First-principles data

Na4RuPtSb4 (space group No. 2), neutral vacancy on the antimony sublattice (V_Sb), 30-atom cell, from the pure elements by BLYP (remark: doubtful: it includes the strain energy of another functional's geometry) → E_form 0.75 eV
ZnO, neutral vacancy on the zinc sublattice (V_Zn), 36-atom cell, Zn-rich by optB88-vdW (remark: doubtful: it includes the strain energy of another functional's geometry) → E_form 5.64 eV
ordered InP0.8Sb0.2 (space group No. 82), neutral antimony interstitial (Sb_i), 30-atom cell, from the pure elements by MACE-MPA-0+D3(BJ) (machine-learned potential) → E_form 2.75 eV
PtGe2 (space group No. 58), neutral platinum-on-germanium antisite defect (Pt_Ge), 24-atom cell, Pt-rich by LAK (remark: doubtful: it includes the strain energy of another functional's geometry) → E_form 0.10 eV
AlNbCSi (space group No. 160), neutral vacancy on the silicon sublattice (V_Si), 28-atom cell, from the pure elements by LDA (remark: doubtful: it includes the strain energy of another functional's geometry) → E_form 1.91 eV
γ-brass Au5Cd8, neutral cadmium-on-gold antisite defect (Cd_Au) (13-fold site), 26-atom cell, Au-rich by PBE (remark: doubtful) → E_form 0.38 eV
ordered W0.5Mo0.5S2, neutral molybdenum-on-tungsten antisite defect (Mo_W) in a sheet, 36-atom cell, from the pure elements by PBE → E_form -0.17 eV
ordered Zr0.5Ti0.5Si2 (space group No. 38), neutral vacancy on the titanium sublattice (V_Ti), 30-atom cell, from the pure elements by SevenNet-0 (machine-learned potential) → E_form 2.94 eV